First-principles data

O on As's site near the interface of Al2O3 on As-terminated In0.5Ga0.5As(001), 9.4 Å into the In0.5Ga0.5As from interface 2, the lower As-terminated (001) face of In0.5Ga0.5As against Al2O3, at a site bonded to 2 Ga + 2 In; TASK (remark: one site in one model; a metastable level in HSE06; the same calculation in HSE06 missed its lab check); thermodynamic charge transition level ε(+1/0) referenced to the In₀.₅Ga₀.₅As valence band maximum: 0.80 eV; thermodynamic charge transition level ε(0/-1) referenced to the In₀.₅Ga₀.₅As valence band maximum: 0.42 eV